When Li on Sb's site in orthorhombic Sb2Se3 (space group Pnma) (on the 4c site with 6 Se neighbours at a mean 2.95 Å) is calculated with r2SCAN+rVV10 with HSE06 band edges, the zero phonon line (hole capture at charge -1) is 0.71 eV.